Pt$_9$CuIn$_2$ intermetallic (space group P4/mmm) by r²SCAN → elastic stiffness constant C$_{11}$ 278 GPa, elastic stiffness constant C$_{12}$ 204 GPa, elastic stiffness constant C$_{13}$ 198 GPa, elastic stiffness constant C$_{33}$ 282 GPa, elastic stiffness constant C$_{44}$ 79.4 GPa, elastic stiffness constant C$_{66}$ 81.7 GPa
pentahydroborite (CaB$_2$O(OH)$_6$·2H$_2$O) by r2SCAN+rVV10 → elastic stiffness constant C$_{45}$ 0.6 GPa, elastic stiffness constant C$_{46}$ 0.8 GPa, elastic stiffness constant C$_{56}$ -2.2 GPa
LaMn$_2$GeP (space group I4mm) by r²SCAN → elastic stiffness constant C$_{11}$ 167 GPa, elastic stiffness constant C$_{12}$ 37.8 GPa, elastic stiffness constant C$_{13}$ 45.4 GPa, elastic stiffness constant C$_{33}$ 94.1 GPa, elastic stiffness constant C$_{44}$ 59.4 GPa, elastic stiffness constant C$_{66}$ 65.6 GPa
MnSn5Se6 (space group C2/m) by r2SCAN+rVV10 → elastic stiffness constant C$_{11}$ 88.2 GPa, elastic stiffness constant C$_{12}$ 27.3 GPa, elastic stiffness constant C$_{13}$ 37.8 GPa, elastic stiffness constant C$_{22}$ 87.1 GPa, elastic stiffness constant C$_{23}$ 43.1 GPa, elastic stiffness constant C$_{33}$ 74.9 GPa
BaMgPdGa$_2$ intermetallic (space group Imm2) by r²SCAN → elastic stiffness constant C$_{11}$ 88.4 GPa, elastic stiffness constant C$_{12}$ 26.1 GPa, elastic stiffness constant C$_{13}$ 45.4 GPa, elastic stiffness constant C$_{22}$ 98.7 GPa, elastic stiffness constant C$_{23}$ 48.8 GPa, elastic stiffness constant C$_{33}$ 82.4 GPa
titanium nickel arsenide Ti$_6$NiAs$_2$ (space group P$\bar{6}$2m) by r²SCAN → elastic stiffness constant C$_{11}$ 269 GPa, elastic stiffness constant C$_{12}$ 97.3 GPa, elastic stiffness constant C$_{13}$ 103 GPa, elastic stiffness constant C$_{33}$ 207 GPa, elastic stiffness constant C$_{44}$ 101 GPa
Na$_3$Al(HPO$_4$)(PO$_4$)(OH) (space group C2/m) by r²SCAN → elastic stiffness constant C$_{44}$ 35.8 GPa, elastic stiffness constant C$_{55}$ 42.5 GPa, elastic stiffness constant C$_{66}$ 30.9 GPa, elastic stiffness constant C$_{15}$ 6.6 GPa, elastic stiffness constant C$_{25}$ 3.1 GPa, elastic stiffness constant C$_{35}$ 1.6 GPa
americium molybdenum oxide AmMoO$_4$ (space group C2/c) by r2SCAN+U → elastic stiffness constant C$_{11}$ 203 GPa, elastic stiffness constant C$_{12}$ 68.9 GPa, elastic stiffness constant C$_{13}$ 112 GPa, elastic stiffness constant C$_{22}$ 191 GPa, elastic stiffness constant C$_{23}$ 97.9 GPa, elastic stiffness constant C$_{33}$ 263 GPa
yttrium scandium manganese silicide YScMn$_2$Si$_2$ (space group P4mm) by r²SCAN → elastic stiffness constant C$_{11}$ 161 GPa, elastic stiffness constant C$_{12}$ 43.6 GPa, elastic stiffness constant C$_{13}$ 55.8 GPa, elastic stiffness constant C$_{33}$ 169 GPa, elastic stiffness constant C$_{44}$ 64.6 GPa, elastic stiffness constant C$_{66}$ 83.9 GPa
SrCuRuO6 (space group C2) by r²SCAN → elastic stiffness constant C$_{11}$ 163 GPa, elastic stiffness constant C$_{12}$ 74.8 GPa, elastic stiffness constant C$_{13}$ 60.8 GPa, elastic stiffness constant C$_{22}$ 171 GPa, elastic stiffness constant C$_{23}$ 52.3 GPa, elastic stiffness constant C$_{33}$ 98.8 GPa
yttrium rhodium silicide YRhSi (space group Pnma) by r²SCAN → elastic stiffness constant C$_{44}$ 92.1 GPa, elastic stiffness constant C$_{55}$ 67.0 GPa, elastic stiffness constant C$_{66}$ 82.5 GPa
lanthanum titanium tantalum oxide La$_3$Ti$_2$TaO$_{11}$ (space group Pmc2$_1$) by r²SCAN → elastic stiffness constant C$_{11}$ 352 GPa, elastic stiffness constant C$_{12}$ 84.3 GPa, elastic stiffness constant C$_{13}$ 150 GPa, elastic stiffness constant C$_{22}$ 189 GPa, elastic stiffness constant C$_{23}$ 71.8 GPa, elastic stiffness constant C$_{33}$ 200 GPa
MnAl$_2$Se$_3$S (space group P1) by r²SCAN → elastic stiffness constant C$_{44}$ 32.9 GPa, elastic stiffness constant C$_{55}$ 33.2 GPa, elastic stiffness constant C$_{66}$ 27.6 GPa, elastic stiffness constant C$_{14}$ 1.2 GPa, elastic stiffness constant C$_{15}$ -3.2 GPa, elastic stiffness constant C$_{16}$ 3.3 GPa
CaTaO$_2$N (calcium tantalum oxynitride) (space group I4/mcm) by r²SCAN → elastic stiffness constant C$_{11}$ 312 GPa, elastic stiffness constant C$_{12}$ 125 GPa, elastic stiffness constant C$_{13}$ 111 GPa, elastic stiffness constant C$_{33}$ 528 GPa, elastic stiffness constant C$_{44}$ 126 GPa, elastic stiffness constant C$_{66}$ 151 GPa
zinc chromium vanadium oxide ZnCr$_2$VO$_6$ (space group P1) by r2SCAN+U → elastic stiffness constant C$_{24}$ 9.8 GPa, elastic stiffness constant C$_{25}$ -13.9 GPa, elastic stiffness constant C$_{26}$ -3.4 GPa, elastic stiffness constant C$_{34}$ 3.0 GPa, elastic stiffness constant C$_{35}$ -11.2 GPa, elastic stiffness constant C$_{36}$ 0.1 GPa
ErPtGa intermetallic (space group Pnma) by r²SCAN → elastic stiffness constant C$_{11}$ 159 GPa, elastic stiffness constant C$_{12}$ 91.8 GPa, elastic stiffness constant C$_{13}$ 95.4 GPa, elastic stiffness constant C$_{22}$ 215 GPa, elastic stiffness constant C$_{23}$ 115 GPa, elastic stiffness constant C$_{33}$ 197 GPa